First-principles data

formula	symmetry	method	remark	result
PrGaC	#12	r2SCAN	4f moments left out	net magnetic moment μ 0.00 Bohr magnetons per atom
PdSnSe2	#166	r2SCAN+rVV10	-	bulk modulus B0 85 GPa
BaCu	#63	rev-vdW-DF2	-	density ρ 5.25 g/cm3; signed distance to the hull of all other phases (positive above) 32 meV/atom; D(EF) 0.74 per eV per atom
K2Zn3SnP4	#21	r2SCAN+rVV10	-	ΔEf -0.38 eV/atom